Calculated properties

formula & symmetry & functional & smallest principal value of the phonon-limited resistivity tensor at room temperature [μΩ cm] & maximum-to-minimum directional resistivity ratio & Ziman resistivity ρe-ph at T = 77 K [μΩ cm] & temperature coefficient of the phonon-limited resistivity at room temperature [% per K] & Drude scattering time τ at room temperature [fs] & DFT-PBEsol intraband plasma frequency [eV] \\
\hline
CaNi3Zn2 & P6/mmm & GGA-PBEsol & 5.03 & 4.96 & 1.73 & 0.36 & 20.5 & 4.70 \\